First-principles data

crystal; space group; system; method; result
ZrTi5C6; C2/m, monoclinic; neutral carbon monovacancy (site 1 of 2), 36-atom cell, chemical potentials of the pure elements; DFT (r2SCAN); defect formation energy 1.0 eV
Nb4W2C5; C2, monoclinic; selenium-on-carbon substitution (site 4 of 5), 1/15 substitution; DFT (PBEsol); substitution energy 3.1 eV